With DFT-LDA, we obtain for triclinic C₁₈H₁₂N₂Se₂ (space group P1̄, No. 2) a DOS within ~0.4 eV of EF of 0.070 states/eV per atom.

Calculations on tetragonal intermetallic Ni₅CuGa₄ (space group P4/mmm, No. 123) (-2.4% (001) biaxial strain, out-of-plane dimension fixed) with DFT (PBEsol) yield a DOS within ~0.2 eV of EF of 0.448 states/eV per atom and an avg. in-plane stress (+ = tension) of -9.950 GPa.

Calculations on CsVSe2 (space group C2/c) (spins alternating (010) planes) with DFT (r2SCAN) (remark: doubtful: it includes the strain energy of another functional's geometry) yield an energy difference E − EFM (reference initialized as FM) of -4.71 meV per V atom.

With HSEsol, we obtain for InGa4AlAs6 (space group Pmm2) (on the lattice of InGa4AlP6) an onset of the high-absorption region (α ≥ 10/μm) of 2.885 eV, an optical reflectivity at a wavelength of 589 nm of 30.53 %, a refractive index n (λ = 589 nm) of 3.469, an extinction coefficient at 589 nm of 0.026, a refractive index n (λ = 193 nm) of 1.809 and an extinction coefficient at 193 nm of 2.766.

With r²SCAN-L, we obtain for orthorhombic intermetallic WIrCo₂ (space group Cmcm, No. 63) (+1.6% equibiaxial strain in (010)) a DOS within ~0.2 eV of EF of 0.603 states/eV per atom, a spin polarization ratio near the Fermi energy of 10.78 % and a max. atomic spin moment ms of 0.688 μ_B.

Calculations on monoclinic hafnium tin oxide (HfSnO₄) (space group C2/m, No. 12) with DFT (PBEsol) yield a calculated minimum direct energy gap of 3.334 eV.

Calculations on orthorhombic intermetallic YCo (space group Cmcm, No. 63) with DFT (r2SCAN) yield a DOS within ~0.2 eV of EF of 0.993 states/eV per atom, a mean carrier speed at the Fermi energy of 1.815 10⁵ m/s, a G_Hill of 25.31 GPa, an aggregate Young's modulus Y (VRH) of 68.42 GPa, a VRH Poisson's ratio of 0.352 and a longitudinal sound velocity vl (polycrystalline) of 4.261 km s⁻¹.

Calculations on cubic palladium (Pd) (space group Fm3̄m, No. 225) (+0.75% equibiaxial strain in (111)) with DFT (PBEsol) yield a DOS within ~0.2 eV of EF of 2.231 states/eV per atom, a mean carrier speed at the Fermi energy of 2.960 10⁵ m/s, an E_strained − E_unstrained of 1.360 meV atom⁻¹ and an avg. in-plane stress (+ = tension) of 1.993 GPa.

Calculations on rhombohedral ZnTlN₃O₆ (space group R3, No. 146) (in the unit cell of CdTlN₃O₆) with SCAN yield a calculated E_gap of 2.6 eV.

With DFT (r2SCAN), we obtain for trigonal magnesium beryllium cadmium sulfide (Mg₂BeCd₃S₆) (space group P3m1, No. 156) a bulk modulus B of 63 GPa.

Calculations on orthorhombic uranium diarsenide (UAs₂) (space group Pnma, No. 62) (+3.6% equibiaxial strain in (100)) with r²SCAN+SOC yield a DOS within ~0.4 eV of EF of 0.850 states/eV per atom, a max. atomic spin moment ms of 1.944 μ_B and a largest magnitude of the atomic orbital moment μL of 1.230 μ_B. In experiments on unstrained UAs2 (tetragonal, P4/nmm), the ordered moment is 1.6 μB (for U, neutron diffraction).

With DFT (PBEsol), we obtain for PtSn4-type IrSn₄ (-3.6% equibiaxial strain in (010)) an E_strained − E_unstrained of 33.46 meV atom⁻¹ and an avg. in-plane stress (+ = tension) of -6.998 GPa.

With DFT (r2SCAN), we obtain for tetragonal intermetallic MgMnSn (space group P4/nmm, No. 129) (spins antiparallel between neighbouring (001) planes) a DOS within ~0.4 eV of EF of 0.464 states/eV per atom and a max. atomic spin moment ms of 3.520 μ_B.

With DFT (PBEsol), we obtain for tetragonal intermetallic Ti₃AuIn₂ (space group P4/mmm, No. 123) (-1.5% equibiaxial strain in (001)) a volume per atom of 17 A^3/atom.

Calculations on hexagonal zirconium sulfide (Zr₂S) (space group P6₃/mmc, No. 194) (under 7.5 GPa) with hybrid DFT (HSE06) yield a volume per atom of 19 A^3/atom.

Calculations on R-diniobium pentoxide (space group C2/m, No. 12) (+1.5% equibiaxial strain in (100)) with r²SCAN+rVV10 yield a hole effective mass mh* harmonically averaged over directions of 1.953 m₀, an E_strained − E_unstrained of 4.516 meV atom⁻¹ and an avg. in-plane stress (+ = tension) of 3.314 GPa.

Calculations on Mn2Rh5Cu (space group I4/mmm) with DFT (r2SCAN) (remark: not the ground state; doubtful: it includes the strain energy of another functional's geometry) yield a formation energy of -0.1 eV per atom.

Calculations on monoclinic iron titanium silicide (FeTi₂Si₂) (space group C2/m, No. 12) (-3% (001) biaxial strain, out-of-plane dimension fixed) with AM05 yield a DOS within ~0.2 eV of EF of 0.516 states/eV per atom.

Calculations on orthorhombic barium calcium hafnium oxide (BaCaHf₂O₆) (space group Pmm2, No. 25) with vdW-DF-cx (remark: doubtful: it includes the strain energy of another functional's geometry) yield a formation energy of -3.6 eV per atom.

With DFT (PBEsol), we obtain for trigonal intermetallic CoFe (space group P3̄m1, No. 164) (remark: not the ground state) a net spin moment of 0.5 μ_B/atom. In the lab, CoFe (ordered CsCl type, Pm-3m) shows a saturation moment per atom of 2.5 μB (298 K, atomically ordered, approximate value).

With DFT (r2SCAN), we obtain for triclinic C₁₀H₁₀FeN₄O₁₀ (space group P1̄, No. 2) (remark: doubtful) a me* of 5.40 m₀.

With rVV10, we obtain for tetragonal C₄H₁₂Cl₂CuN₂₀ (space group P4nc, No. 104) a bulk modulus B of 23 GPa.

Calculations on cubic intermetallic IrNi (space group Pm3̄m, No. 221) with hybrid DFT (HSE06) yield a formation energy of 0.2 eV per atom.

With PBEsol+DMFT, we obtain for monoclinic RuBC (space group P2₁/m, No. 11) a calculated E_gap of 0.0 eV.